Computed values

Q: What does r2SCAN give for monoclinic In2GaSe3 in C2/m (remark: doubtful: it includes the strain energy of another functional's geometry)?
A: The formation energy is -0.60 eV/atom.

Task: estimate the PBEsol result for YAlGa2N4 in I-4 (+0.8% uniaxial strain along [001]).
Answer: volume 12.6 Å³/atom

Task: estimate the r2SCAN+D3(BJ) result for ScHO2 in Cmc21.
Answer: calculated band gap 4.99 eV

Q: What does LDA give for cubic Li2InSn in Fm-3m (at 2 GPa) (remark: doubtful)?
A: The density of states within about 0.2 eV of the Fermi level is 0.275 states/eV per atom and the mean Fermi velocity is 11.47 10⁵ m/s.

As measured, unstrained AlN (P63mc) has an electronic permittivity of 4.6. As measured, unstrained AlN (wurtzite, P63mc) has a refractive index of 2.2 (300 K).
Q: What does PBEsol give for cubic AlN in Fm-3m (+2% biaxial strain in the (111) plane, other dimensions held)?
A: The lowest optical phonon at the zone centre (negative if imaginary) is 414.7 cm⁻¹, the mean electronic relative permittivity is 5.299, the long-wavelength refractive index (mean over directions) is 2.302 and the birefringence (extraordinary less ordinary index) is -0.027.

Q: What does PBEsol give for monoclinic HfNbNO3 in P2_1 (-0.5% biaxial strain in the (001) plane) (remark: doubtful)?
A: The electron effective mass is 1.24 m_e.

Task: estimate the PBE result for corundum-type V2O3 in R-3c (+3% uniaxial strain along [0001], other dimensions held) (remark: doubtful).
Answer: density of states within about 0.2 eV of the Fermi level 0.334 states/eV per atom and spin polarisation near the Fermi level 35.27 %

Task: estimate the GFN1-xTB (tight binding) result for a 2D sheet of W2SSe3 (+2% uniaxial strain in its plane, at right angles to a shortest lattice vector).
Answer: electron effective mass 0.44 m_e

Task: estimate the rev-vdW-DF2 result for trigonal TaWSe4 in P-3m1 (+1% biaxial strain in the (0001) plane).
Answer: density of states within about 0.4 eV of the Fermi level 0.370 states/eV per atom

Task: estimate the PBEsol result for VNbO4 in Cmmm (+2% biaxial strain in the (010) plane).
Answer: volume 11.1 Å³/atom

Task: estimate the r2SCAN+rVV10 result for tetragonal Pb4SnS5 in I4/mmm.
Answer: volume 25.8 Å³/atom

Q: What does PET-OMAD-S (machine-learned potential) give for monoclinic Al3GaO6 in Cm (+1.5% biaxial strain in the (010) plane)?
A: The energy relative to the unstrained cell is 5.592 meV/atom and the mean in-plane stress, positive in tension is 5.933 GPa.

Q: What does r2SCAN give for GdYAs2 in R-3m?
A: The density of states within about 0.2 eV of the Fermi level is 0.073 states/eV per atom, the spin polarisation near the Fermi level is 37.13 % and the largest spin moment on one atom is 7.022 μB.

Task: estimate the GFN1-xTB (tight binding) result for rhombohedral Ti4MoN5 in R-3m (+2% biaxial strain in the (0001) plane).
Answer: volume 9.8 Å³/atom

Q: What does PBEsol give for perovskite-type Mn4C in Pm-3m (-3% biaxial strain in the (111) plane) (remark: doubtful)?
A: The density of states within about 0.2 eV of the Fermi level is 0.821 states/eV per atom, the spin polarisation near the Fermi level is 48.57 % and the largest spin moment on one atom is 2.853 μB.

Q: What does PBE give for NiAl5 in C2/m?
A: The volume is 15.0 Å³/atom.